Computed values

formula; symmetry; case; experiment; functional; remark; result
Y4AsSe3; Pm-3m; Cl substituting for Se, 1 in 12; -; DFT (r2SCAN); -; "lattice parameter along the a axis 5.770 Å; ⟨d⟩ from the doped site to its 6 NNs 3.001 Å; volume change per atom -0.145 %"
CrI3; -; titanium on the chromium site (Ti_{Cr}) in a sheet, sublattice concentration 1/8; -; DFT (r2SCAN); -; "lattice parameter along the a axis 7.006 Å; thickness excluding van der Waals radii 3.214 Å; ⟨d⟩ from the doped site to its 6 NNs 2.803 Å; areal strain based on area per atom 0.885 %"
Ir3Sc5; P6_3/mcm; -; -; DFT (r2SCAN); -; "lattice parameter along the a axis 7.876 Å; unit-cell parameter c 5.680 Å"
SnNi; P6_3/mmc; -; a = 4.048, c = 5.123 Å (NiAs type); DFT (r2SCAN); -; "lattice parameter along the a axis 3.945 Å; unit-cell parameter c 5.046 Å; ρ 8.663 g/cm3; mean nearest-neighbour (NN) spacing 2.563 Å; average bond length from Ni to its 8 closest atoms 2.583 Å"
In2Ag2Ba; Cmme; zirconium on the barium site (Zr_{Ba}), sublattice concentration 1/6; -; DFT (r2SCAN); -; "lattice parameter along the a axis 6.786 Å; unit cell dimension b 6.721 Å; unit-cell parameter c 11.54 Å; volume change per atom -2.639 %"
PdIr2W; P-6m2; gold on the palladium site (Au_{Pd}), 11.1% Au doping, +0.75% biaxial strain in the (0001) plane; -; DFT (PBEsol); -; "lattice parameter along the a axis 2.775 Å; unit-cell parameter c 8.871 Å; ⟨d⟩ from the doped site to its 12 NNs 2.805 Å; volume change per atom 0.244 %"
GaNbZr; I4/mmm; aluminum on the gallium site (Al_{Ga}), sublattice concentration 1/10; -; DFT (r2SCAN); -; "lattice parameter along the a axis 3.859 Å; unit-cell parameter c 15.26 Å; ⟨d⟩ from the doped site to its 9 NNs 2.833 Å; volume change per atom 0.292 %"
ZnCa4Sr3; P4/mmm; -; -; DFT (r2SCAN); -; "lattice parameter along the a axis 3.936 Å; unit-cell parameter c 21.98 Å; ρ 2.383 g/cm3; mean nearest-neighbour (NN) spacing 3.686 Å; shortest nearest-neighbor distance 3.268 Å"
Cr2Ag2SiS6; C2/m; -; -; DFT (r2SCAN); not the ground state; "lattice parameter along the a axis 5.999 Å; unit cell dimension b 10.37 Å; unit-cell parameter c 7.196 Å"
Cu8AgPt3; C2/m; -; -; DFT (r2SCAN); -; "lattice parameter along the a axis 8.990 Å; unit cell dimension b 5.378 Å; unit-cell parameter c 6.450 Å; ρ 12.81 g/cm3; mean nearest-neighbour (NN) spacing 2.575 Å; β (conventional cell) 92.99 degrees"
In2ZnSe4; P-42m; -; In2ZnSe4 (defect chalcopyrite, I-4): density 5.44 g/cm³; DFT (PBEsol); -; "lattice parameter along the a axis 5.744 Å; unit-cell parameter c 5.634 Å; ρ 5.457 g/cm3; mean nearest-neighbour (NN) spacing 2.504 Å; average bond length from Se to its 3 closest atoms 2.557 Å"
HgCdS2; R3m; -; -; DFT (r2SCAN); -; "lattice parameter along the a axis 4.184 Å; unit-cell parameter c 20.44 Å"
Ga3In3As2Sb4; Pmm2; aluminum on the gallium site (Al_{Ga}) (site 1 of 3), sublattice concentration 1/6; -; DFT (r2SCAN); -; "lattice parameter along the a axis 4.382 Å; unit cell dimension b 4.383 Å; unit-cell parameter c 18.61 Å; ⟨d⟩ from the doped site to its 4 NNs 2.673 Å; volume change per atom -0.006 %"
BiCaS2Br; C2/m; -; -; DFT (r2SCAN); -; "lattice parameter along the a axis 13.43 Å; unit cell dimension b 4.061 Å; unit-cell parameter c 10.13 Å"
Ta3WRu2; P4/mmm; -; -; DFT (r2SCAN); -; "lattice parameter along the a axis 3.189 Å; unit-cell parameter c 9.498 Å"
Ti3MoRh2; P-3m1; Ag substituting for Rh (next to 8 Ti), 1 in 12; -; DFT (r2SCAN); -; "lattice parameter along the a axis 4.397 Å; unit-cell parameter c 10.75 Å; ⟨d⟩ from the doped site to its 8 NNs 2.742 Å; volume change per atom 0.769 %"
HfAu4Zn3; Cmmm; -; -; DFT (r2SCAN); -; "lattice parameter along the a axis 6.766 Å; unit cell dimension b 13.44 Å; unit-cell parameter c 2.911 Å; ρ 14.58 g/cm3; mean nearest-neighbour (NN) spacing 2.760 Å; average bond length from Hf to its 12 closest atoms 2.960 Å"
Nb4O5; P4_2/nmc; nitrogen on the oxygen site (N_{O}) (site 1 of 2), N doping level: 5%; -; DFT (r2SCAN); -; "lattice parameter along the a axis 6.656 Å; unit-cell parameter c 4.807 Å; ⟨d⟩ from the doped site to its 4 NNs 2.133 Å; volume change per atom -0.231 %"
4H-SiC; -; -; a = 3.081, c = 10.085 Å (4H), density 3.2 g/cm³ (4-layer polytype, ceramic, sintered, mixed 4H/6H, powder with 1.69 wt% O); DFT (r2SCAN); -; "lattice parameter along the a axis 3.077 Å; unit-cell parameter c 10.07 Å; ρ 3.225 g/cm3; mean nearest-neighbour (NN) spacing 1.884 Å; minimum pair distance r_min (H atoms omitted) 1.883 Å"
AlMnWMo; F-43m; -; -; DFT (PBEsol); -; "lattice parameter along the a axis 6.096 Å; ρ 10.61 g/cm3; mean nearest-neighbour (NN) spacing 2.639 Å; average bond length from W to its 8 closest atoms 2.639 Å"
NiFe2Te2; -; gallium on the iron site (Ga_{Fe}) in a sheet, sublattice concentration 1/8; -; DFT (PBEsol); -; "lattice parameter along the a axis 4.598 Å; unit cell dimension b 5.975 Å; thickness excluding van der Waals radii 3.810 Å; average distance from the dopant atom to the nearest neighboring atom 2.363 Å; areal strain based on area per atom 1.698 %"
Ti2Ru3Ni2Al3; P4mm; -; -; DFT (r2SCAN); -; "lattice parameter along the a axis 3.026 Å; unit-cell parameter c 14.49 Å"
RhCaGe3; I4mm; magnesium on the calcium site (Mg_{Ca}), sublattice concentration 1/5; -; DFT (r2SCAN); -; "lattice parameter along the a axis 4.331 Å; unit-cell parameter c 10.22 Å; ⟨d⟩ from the doped site to its 17 NNs 3.345 Å; volume change per atom -0.712 %"
In6Zr; Fm-3m; magnesium on the indium site (Mg_{In}), sublattice concentration 1/24; -; DFT (r2SCAN); -; "lattice parameter along the a axis 8.875 Å; ⟨d⟩ from the doped site to its 10 NNs 3.117 Å; volume change per atom -0.701 %"
Sn9Y2Sr; P4/mmm; scandium on the yttrium site (Sc_{Y}), sublattice concentration 1/4; -; DFT (r2SCAN); -; "lattice parameter along the a axis 4.768 Å; unit-cell parameter c 13.94 Å; ⟨d⟩ from the doped site to its 12 NNs 3.265 Å; volume change per atom -0.961 %"
In2Cu17; R-3m; -; -; DFT (r2SCAN); -; "lattice parameter along the a axis 8.289 Å; unit-cell parameter c 12.40 Å"
CuHf6As2; P-62m; -; -; DFT (r2SCAN); -; "lattice parameter along the a axis 7.363 Å; unit-cell parameter c 3.629 Å; ρ 12.52 g/cm3; mean nearest-neighbour (NN) spacing 2.731 Å; shortest nearest-neighbor distance 2.584 Å"
Zn7Pt4Ca3; P-1; cadmium on the zinc site (Cd_{Zn}) (next to 3 Pt and 5 Zn), sublattice concentration 1/14; -; DFT (r2SCAN); -; "lattice parameter along the a axis 4.305 Å; unit cell dimension b 8.129 Å; unit-cell parameter c 8.338 Å; ⟨d⟩ from the doped site to its 8 NNs 2.825 Å; volume change per atom 1.372 %"
GaTi2N MAX phase; -; -; a = 3.004 Å (hexagonal); DFT (r2SCAN); -; "lattice parameter along the a axis 2.994 Å; unit-cell parameter c 13.29 Å"
CuPt5Mg4; P4/mmm; -; -; DFT (r2SCAN); -; "lattice parameter along the a axis 2.951 Å; unit-cell parameter c 17.24 Å; ρ 12.56 g/cm3; mean nearest-neighbour (NN) spacing 2.693 Å; shortest nearest-neighbor distance 2.616 Å"
Au6CuInSn8; P-3m1; -; -; DFT (r2SCAN); -; "lattice parameter along the a axis 4.269 Å; unit-cell parameter c 23.86 Å"
AlGaP2; R-3m; indium on the gallium site (In_{Ga}), sublattice concentration 1/8; -; DFT (r2SCAN); -; "lattice parameter along the a axis 3.872 Å; unit-cell parameter c 39.01 Å; ⟨d⟩ from the doped site to its 4 NNs 2.525 Å; volume change per atom 1.597 %"